With PBEsol, we obtain for tetragonal LaZn$_{2}$Al$_{2}$ in I4/mmm, tetragonal a square-wire resistivity ρ (w = 8 nm, T = 300 K) of 32.4 μΩ cm.
Calculations on cubic Fe$_{4}$AlSi$_{3}$ in Im$\bar{3}$m, cubic with PBEsol yield a square-wire resistivity ρ (w = 8 nm, T = 300 K) of 20.9 μΩ cm.
Calculations on CaGaC3 in P6/mmm with PBEsol yield a square-wire resistivity ρ (w = 8 nm, T = 300 K) of 25.2 μΩ cm.
Calculations on BiRe2O6 in C2/c with PBEsol yield a square-wire resistivity ρ (w = 8 nm, T = 300 K) of 51.1 μΩ cm.